Simulation summary

Crystal; Space group; Method; Result
triclinic NbO7Y3; P-1; r2SCAN; "stiffness matrix element C24 5.0 GPa; stiffness matrix element C25 -1.1 GPa; stiffness matrix element C26 21.6 GPa; stiffness matrix element C34 21.2 GPa; stiffness matrix element C35 -17.0 GPa; stiffness matrix element C36 11.5 GPa"
beta-Li3O4Ta; C2/c; r2SCAN; "stiffness matrix element C11 145 GPa; stiffness matrix element C12 72.9 GPa; stiffness matrix element C13 79.9 GPa; stiffness matrix element C22 146 GPa; stiffness matrix element C23 78.0 GPa; stiffness matrix element C33 169 GPa"